First-principles data

formula  space group  system  theory  remark  result
IrCaP  -  (100) thin film, ca. 8 Å thick, in the ordered crystal's own setting, outermost Ca sites occupied by Sr  hybrid DFT (HSE06)  -  theoretical band gap E$_g$ 0.00 eV
Zr2TaNb2VN2  I4mm  -  vdW-DF  -  near-Fermi-level density of states (DOS, window half-width ≈ 0.4 eV) 0.778 states/eV per atom
BaTeI(010) surface  Immm  6.5 Å thick layer  hybrid DFT (HSE06)  -  surface formation energy 0.08 J m⁻²
AlSrSiH  -  (11$\bar{2}$0) thin film, t ≈ 8 Å, outermost H atoms replaced with Cl  hybrid DFT (HSE06)  -  E$_{vac}$ − E$_{CBM}$ 3.46 eV
Pb$_3$MgS$_3$Se(010) surface  Cm  4.1 Å thick layer  TASK  -  theoretical direct gap E$_g$,dir 3.395 eV
Zr2N2O  C2/m  (010) surface, 8.5 Å film  r2SCAN+D3(BJ)-ATM  -  E$_{vac}$ − E$_{CBM}$ 2.99 eV
In$_3$ZnPd$_4$Ba$_2$  C222  neutral antisite Pd on the In sublattice (4-fold site), simulation box of 30 atoms  DFT (r2SCAN)  -  near-Fermi-level density of states (DOS, window half-width ≈ 0.4 eV) 0.447 states/eV per atom
Zr$_2$Ni$_2$Ge$_3$(010) surface  Cmcm  8.5 Å thick layer  DFT (r2SCAN)  -  near-Fermi-level density of states (DOS, window half-width ≈ 0.2 eV) 0.648 states/eV per atom
Rb4Au2O  C2/m  -  DFT (PBEsol)  -  mean atomic volume 31.9 Å³ per atom
W$_3$Zr$_3$N$_4$(100) surface  C2  7.8 Å thick layer  DFT (PBEsol)  -  near-Fermi-level density of states (DOS, window half-width ≈ 0.2 eV) 0.503 states/eV per atom
IrWNb$_6$  Amm2  substitutional vanadium impurity at the Nb site (site 1 of 4), sublattice concentration 1/24  hybrid DFT (HSE06)  -  energy of substitution 0.15 eV
Ga$_2$Pt$_2$ScCa  P$\bar{3}$m1  -  HISS  -  near-Fermi-level density of states (DOS, window half-width ≈ 0.4 eV) 0.431 states/eV per atom
Al$_4$FeSc$_2$Si$_2$  I4/mmm  neutral missing Al atom, simulation box of 36 atoms  r2SCAN-L  -  near-Fermi-level density of states (DOS, window half-width ≈ 0.4 eV) 0.455 states/eV per atom
Mg3Nb2O8  C2/m  Cl substituting for O (next to 1 Nb), 1 in 16  vdW-DF-cx  doubtful: it includes the strain energy of another functional's geometry  energy of substitution 3.16 eV
Rh$_5$IrMo$_2$  Amm2  -  SOGGA  -  near-Fermi-level density of states (DOS, window half-width ≈ 0.4 eV) 0.775 states/eV per atom
Rh3Ga  Pmmn  (100) surface, 8.7 Å film  DFT (PBEsol)  -  theoretical band gap E$_g$ 0.00 eV
Zr$_3$Mg(11$\bar{2}$0) surface  R$\bar{3}$m  12.7 Å thick layer  optPBE-vdW  -  near-Fermi-level density of states (DOS, window half-width ≈ 0.2 eV) 1.264 states/eV per atom
GaMg$_2$Ba$_2$(001) surface  C2/c  11.2 Å thick layer  HISS  -  theoretical band gap E$_g$ 0.00 eV
BiBa$_2$KO  P4/mmm  neutral missing Bi atom, simulation box of 40 atoms  hybrid DFT (HSE06)  doubtful  total spin moment m$_s$ of the cell 0.250 μ_B; largest atomic spin magnetic moment 0.004 μ_B
rutile GeO2  P42/mnm  Ta substituting for Ge, 1 in 8  TASK  doubtful: differences from other cells or methods may come from unequal k-meshes, smearings or other settings  largest atomic spin magnetic moment 0.747 μ_B
Zn$_3$PtSc$_3$Si$_2$  P$\bar{6}$2m  -  DFT (PBEsol)  -  mean atomic volume 16.4 Å³ per atom
NiHf$_2$Ge$_2$(010) surface  C2/m  7.8 Å thick layer  DFT (r2SCAN)  -  workfunction 4.39 eV
SiSn  C2  Bi substituting for Sn (site 3 of 5), 1 in 15  AM05  -  theoretical energy of the lowest unoccupied state relative to the highest occupied state 0.000 eV
AlRu$_4$Ta$_3$(11$\bar{2}$0) surface  R$\bar{3}$m  4.4 Å thick layer  r2SCAN+rVV10  -  near-Fermi-level density of states (DOS, window half-width ≈ 0.2 eV) 0.635 states/eV per atom